Crystal  Symmetry  Case  Functional  Remark  Result
Mg2Hg3S4Se  I-4m2  -  GGA-PBEsol  -  bulk modulus K 57 GPa
PtAu₂AgIn₂  R3m  pressure: 6 GPa  MN15-L  -  DOS within ~0.2 eV of EF 0.341 states/eV per atom
BiZnSbO  P4/nmm  -  LAK  doubtful: it includes the strain energy of another functional's geometry  ΔEf -0.46 eV per atom
Lu₃O₄I  P4/mmm  -  SCAN  -  cell volume per atom 16.9 Å3/atom
Mg2MoN3  C2/c  -  AM05  -  cell volume per atom 11.9 Å3/atom
zirconium(IV) molybdate  P3̄m1  ε_[112̄0] = -1%, uniaxial  rev-vdW-DF2  -  E_strained − E_unstrained 0.284 meV/atom; uniaxial stress σ (positive in tension) -0.487 GPa
TiSnTeS₃  -  isolated sheet, fixed ZrSnTeS₃ cell  GGA-PBEsol  -  DOS within ~0.2 eV of EF 0.212 states/eV per atom
elpasolite Cs₂LiLaI₆  -  -  HSE12s  -  theoretical bandgap 4.08 eV